First-principles data

HSE06 hybrid DFT gives Co2NiGa [F-43m] an energy of formation of -0.32 eV/atom.
PET-MAD-S 1.6 (machine-learned potential) predicts that the cesium lithium phosphide CsLi2P [R-3m, rhombohedral] has an energy of formation of -0.67 eV/atom.
HSE06 hybrid DFT gives intermetallic Nb6GaBi [Pm-3, cubic] an energy of formation of -0.16 eV/atom.
r²SCAN+SOC gives intermetallic Mg2ScAl [P4/mmm, tetragonal] an energy of formation of -0.21 eV/atom.